First-principles data

Within PBE0-1/3, Ti₂Sn₂S₅Se₃ (space group P3m1, No. 156) (in the unit cell of Hf₂Sn₂S₅Se₃) is found to have a computed smallest direct gap of 2.339 eV.